Compound, Symmetry, System, Method, Remark, Average Fermi velocity [10⁵ m/s]
BCa₂Ir, R3m, -, rSCAN, doubtful, 3.849
AlAu₂Ti, P4/mmm, -, PBEsol, doubtful, 4.452
MoTaW₂, Fm-3m, -, LDA, doubtful, 8.100
AsSn₂Te, R-3m, -, LDA, doubtful, 7.026
PtRh, P4/mmm, -, WC, doubtful, 3.886
beta″-Al₃Mg, -, -, SCAN, doubtful, 13.29
hcp Ca, P6₃/mmc, -, TPSS, -, 3.711
CaGaSrZn, F-43m, using the SrCaMgGa cell parameters, r2SCAN, doubtful, 6.476
AlCa₃, Pm-3m, -, vdW-DF3-opt1, -, 2.156
BaCuPtZn, R3m, -, AM05, doubtful, 4.769
MgScSi₂, P4/mmm, using the MgScGe₂ cell parameters, HSE06, doubtful, 7.078
L10 AuCu, P4/mmm, uniaxial strain ∥ [001]: -0.8%, PBEsol, doubtful, 9.421
CoMoNbTi, F-43m, -, LDA, doubtful, 2.969
GaMoNi₂, P4/mmm, using the MoNi₂Al cell parameters, LDA, doubtful, 3.557
MgNbPt₂, P4/mmm, -, r2SCAN, doubtful, 6.166
YLaAgCu, F-43m, -, HSEsol, doubtful, 4.752